First-principles data

HSE03 run on monoclinic Li2MnO3 finished: total magnetic moment per atom = 0.00 μB per atom
r²SCAN run on Ni2BiPO6 [Cmcm] finished: highest spin magnetic moment among all atomic sites = 1.690 μ_B
PBE run on PbSiGe2 [R3m] finished: lowest ω_opt(Γ) (< 0 if imaginary) = 45.25 cm^-1
r²SCAN run on Na3LiNb4O12 [C2], -0.75% biaxial strain in the (001) plane finished: theoretical Eg = 4.24 eV
PBEsol run on Ca2H3NO6 [P-62m] (remark: doubtful: the cell is unstable against strain in DFT) finished: K0 = 68 GPa
PBE run on Li2TaNbO6 [R-3], at 6 GPa (remark: doubtful) finished: hole effective mass (harmonic mean over directions) = 1.652 mₑ
LAK run on Ge3Si3N8 [P-6], +1.6% biaxial strain in the (0001) plane (remark: doubtful) finished: hole effective mass (harmonic mean over directions) = 2.721 mₑ
PBE run on VRuSi [F-43m] finished: mean atomic volume = 15.5 Å³/atom
mBJ run on SiGeO4 [P21/c], +0.75% biaxial strain in the (001) plane finished: electron effective mass = 0.40 mₑ
HSE06 run on CdZn5O6 [Cm] finished: theoretical direct gap Eg,dir = 2.034 eV
MACE-MPA-0 (machine-learned potential) run on Be3MgO4 [Pm] (remark: without LO-TO splitting) finished: top zone-centre optical mode = 859 cm^-1
SevenNet-l3i5+D3(BJ) (machine-learned potential) run on Mg2SnGeO6 [R3] (remark: without LO-TO splitting) finished: top zone-centre optical mode = 698 cm^-1
HSE06@PBE run on Ge2N2O [Cmc21] finished: theoretical Eg = 4.09 eV
LDA (VWN) run on AgIn [C2/m] finished: theoretical Eg = 0.00 eV
PBE run on Cd2HgS3 [P3m1] finished: lattice parameter a = 4.213 Å, length of lattice vector c = 10.30 Å, mass density = 5.469 g/cm3, mean NN distance = 2.575 Å, shortest Cd–neighbor distance in the first coordination shell = 2.571 Å, longest Cd–neighbour distance in the first coordination sphere = 2.574 Å
PBE+D3(BJ) run on InGaS2 [P-6m2] (remark: without LO-TO splitting) finished: top zone-centre optical mode = 332 cm^-1